TaNbAsN (Pc) / optB88-vdW / E_form: -0.7 eV/atom
HfZrN (Pmn2₁, orthorhombic) / SOGGA / computed energy band gap: 0.0 eV
GeS₂ (P3₁21, trigonal), +0.75% biaxial strain parallel to (0001) / r2SCAN / E_strain: 0.530 meV/atom / average in-plane stress (tensile positive): 0.476 GPa
Cs₂SeN₂ (R-3m, rhombohedral) / PBEsol / electron effective mass m*: 0.99 m_e
SrAuGa₂Sn (Imm2, orthorhombic) / BLYP / average DOS within approximately ±0.2 eV of the Fermi level: 0.338 states/eV per atom
ordered ZrSSe₀.₅Te₀.₅ (P3m1, trigonal) / LAK / average DOS within approximately ±0.2 eV of the Fermi level: 0.160 states/eV per atom
HfSnS₄ (C2/c, monoclinic) / rev-vdW-DF2 / hole eff. mass (directional harmonic avg.): 0.527 m_e
SnSi₅ (P3m1, trigonal), +3% biaxial strain parallel to (0001) / optB88-vdW / E_strain: 20.45 meV/atom / average in-plane stress (tensile positive): 4.570 GPa
WCdInF6 (P312) / PBEsol (remark: doubtful: a missing or small moment may come from starting with too little spin, or none) / average DOS within approximately ±0.2 eV of the Fermi level: 1.412 states/eV per atom
Cu3Sn2 (C2/m) / WC / average DOS within approximately ±0.2 eV of the Fermi level: 0.298 states/eV per atom
LaAuZn₂Sn (I4mm, tetragonal) / HSE06 / E_form: -0.6 eV/atom
Y₂ErAuZn₂ (P-3m1, trigonal) / r2SCAN / volume: 23 Å³ per atom
Ni2AuZn3 (P4/mmm) / optB88-vdW / E_form: -0.2 eV/atom
ZnHOF (Cm, monoclinic) / PBEsol / static relative permittivity: 8
half-Heusler TiPtGe (F-43m, cubic), +2% [111] uniaxial strain / r2SCAN / E_strain: 4.692 meV/atom / σ (uniaxial, tension positive): 4.374 GPa
LaScNi2Sn2 (P-3m1) / PBEsol / elastic modulus C33: 135.1 GPa / elastic modulus C44: 49.57 GPa / Hill-averaged Poisson ratio: 0.284 / speed of sound (longitudinal, polycrystalline): 4.667 km s⁻¹ / polycrystalline transverse sound velocity: 2.561 km s⁻¹ / θD^el: 311.6 K
In4P3Sb (I-42m) / PBEsol / incompressibility: 59 GPa
SrAg2S2 (I4/mmm), on the lattice of BaAg2S2 / WC / computed energy band gap: 0.3 eV
ordered Cd₀.₆Hg₀.₄Se (R3m, rhombohedral), +0.5% biaxial strain parallel to (10-10) / PBEsol+D3(BJ) / E_strain: 0.316 meV/atom / average in-plane stress (tensile positive): 0.301 GPa
Au₃Al (P4/mmm, tetragonal) / r2SCAN+SOC / volume: 17 Å³ per atom
ordered ZnS₀.₄Se₀.₄Te₀.₂ (R3m, rhombohedral) / Stillinger-Weber (force field) / incompressibility: 91 GPa
Ca₂MgGa₃ (R-3m, rhombohedral), at the lattice parameters of Ca₂MgAl₃ / PBEsol / electron-phonon resistivity at 300 K: 17 μΩ cm
4H hexagonal Ag, [11-20] axis strained by +2.4%, remaining dimensions unchanged / LDA / computed energy band gap: 0.0 eV [experimental value: unstrained Ag (Fm-3m): band gap 0 eV (a metal, no gap)]
Ba₂Mg₂P₂O (P6₃/mmc, hexagonal) / r2SCAN / electron effective mass m*: 0.38 m_e
RbKLi2Se2 (P4mm), +3% biaxial strain in the (110) plane, other dimensions held / r2SCAN+D3(BJ) / lowest ω_opt(Γ) (< 0 if imaginary): 71.47 cm⁻¹ / ε∞ (isotropic average): 3.709 / static refractive index n(0) averaged over directions: 1.926
WV2 (Fd-3m) / SevenNet-l3i5 (machine-learned potential) / speed of sound (longitudinal, polycrystalline): 4.782 km s⁻¹ / polycrystalline transverse sound velocity: 1.589 km s⁻¹ / θD^el: 221.6 K
Sr₂Ni₃P₄ (P-4m2, tetragonal), at the lattice parameters of Ca₂Ni₃P₄ / HSE06 / computed energy band gap: 0.0 eV
HgAsP (R3m, rhombohedral) / r2SCAN / electron effective mass m*: 0.25 m_e
Nb₃Se₂Te₄ (P3m1, trigonal), under 1 GPa pressure / rev-vdW-DF2 / volume: 26 Å³ per atom
SrAg₂ (C2/m, monoclinic) / OFR2 / average DOS within approximately ±0.4 eV of the Fermi level: 0.383 states/eV per atom
SrCa3O4 (Pm-3m) / PBEsol / volume: 14 Å³ per atom
Ir6Zn3ZrAl2 (Immm), -0.75% biaxial strain in the (100) plane / r2SCAN / lowest ω_opt(Γ) (< 0 if imaginary): 85.42 cm⁻¹